Calculations on an Ag_Au center (next to 12 Au) in RhAu7 in #225 (1 out of 28) with r²SCAN yield a mean density of states in a window of roughly ±0.4 eV centred on EF of 0.562 states/eV per atom. With r²SCAN, we obtain for FeAl3Si2 in #108 a mean density of states in a window of roughly ±0.4 eV centred on EF of 0.224 states/eV per atom. Calculations on a V_Cd⁰ center (site 4 of 4) in Mg3Cd4S6Se in #8 (28-atom simulation cell) with DD-r²SCANH yield a net spin magnetic moment per cell of 1.999 μ_B. Calculations on a Mo_Al⁰ center (next to 8 Al, 2 Nb and 2 Ti) in TiNbMo2Al12 in #139 (32-atom simulation cell) with LDA yield a mean density of states in a window of roughly ±0.4 eV centred on EF of 0.450 states/eV per atom. Calculations on Bi substituting for Si in Pd2Si in Fm-3m (1 in 8) with r²SCAN yield a lattice parameter along the a axis of 5.784 angstrom, a mean dopant–neighbour distance over the 8 closest atoms of 2.713 angstrom and a ΔV/V (per-atom volumes) of 4.943 %. Calculations on Mo3Ti2S5Se5 in #8 with HSE06 yield a calculated E_gap of 0.00 eV. With LDA, we obtain for Zr3Ti2S10 in #12 (remark: doubtful: the gap is so narrow that the bands may be inverted) a hole effective mass mh* harmonically averaged over directions of 0.644 mₑ. Calculations on Ca4La2As3O2 in #139 with SevenNet-0 (machine-learned potential) yield a frequency of the lowest Γ-point optical mode (negative values denote imaginary frequencies) of 36.91 1/cm. With HSE06, we obtain for UCuBi2 in #129 (remark: not the ground state) a mean density of states in a window of roughly ±0.2 eV centred on EF of 0.547 states/eV per atom, a DOS spin polarization near EF of 59.76 % and a maximum atom-resolved spin moment of 2.267 μ_B. With PBEsol, we obtain for BaSrCrO4(010) in #11 (film thickness 5.8 Å) a maximum atom-resolved spin moment of 1.463 μ_B. Calculations on a H_i⁰ center in HfTi2C2N in #107 (30-atom supercell, elemental reference states) with SevenNet-l3i5 (machine-learned potential) yield an E_f of 0.99 eV. Calculations on a Se_Te center in Ag3SiTe4 in #121 (1 out of 16) with r²SCAN yield a mean density of states in a window of roughly ±0.4 eV centred on EF of 0.492 states/eV per atom. Calculations on In2Ga2SeTe3 in #156 with r²SCAN+D3(BJ) yield a lattice parameter along the a axis of 4.115 angstrom and a lattice parameter c of 17.31 angstrom. Calculations on a Cd_Au center (9-fold site) in SrAu4Zn6 in #187 (dopant: Cd, 25%) with r²SCAN+SOC yield a mean density of states in a window of roughly ±0.4 eV centred on EF of 0.335 states/eV per atom. With PBEsol, we obtain for the (110) surface of chalcopyrite CuGaSe2 in I-42d (5.9 Å film) an IP of 5.33 eV. With r²SCAN, we obtain for SrLaAgSe3(100) in #11 (film thickness 22.9 Å) a surface energy per unit area of 0.73 J/m2. With r²SCAN+rVV10, we obtain for MnNi2Zn(110) in #225 (film thickness 8.0 Å) a mean density of states in a window of roughly ±0.2 eV centred on EF of 0.559 states/eV per atom and a maximum atom-resolved spin moment of 4.023 μ_B. Calculations on AgCu5(010) in #65 (film thickness 16.4 Å) with HISS yield a vacuum work function of 4.26 eV. With PBEsol, we obtain for MgW4Ir5 in #123 a frequency of the lowest Γ-point optical mode (negative values denote imaginary frequencies) of 48.79 1/cm. Calculations on KUF6 in R-3 with HISS yield a net magnetization of 0.12 μB/atom. Calculations on Nb3Te in #223 with LDA yield a calculated E_gap of 0.00 eV. In experiments on it, the band gap is 0 eV (A15, a metal, no gap). With r²SCAN, we obtain for V3B3C(001) in #63 (film thickness 5.9 Å) a surface energy per unit area of 3.62 J/m2. Calculations on Zr6CuAs2 in #189 with r²SCAN yield a heat of formation of -0.75 eV/atom. Calculations on a neutral Ti vacancy (site 1 of 3) in Ti5Ga2Sn in Fmmm (32-atom cell) with BEEF-vdW yield a mean density of states in a window of roughly ±0.4 eV centred on EF of 1.197 states/eV per atom.